InGaZnO₄ with an amorphous structure, O atom (bonded to 2 In and 1 Ga at 1.82 to 2.11 Å), quenched structure 7, no defects; r²SCAN (remark: such values missed their lab check; a learned potential made the glass); ¹⁷O quadrupolar coupling constant C_Q 5.86 MHz; η_Q 0.38